Simulation summary

* YNi2Si2 (I4/mmm): the RPA on two polymorphs (on r2SCAN's orbitals) RPA energy relative to the other polymorph -15 meV per atom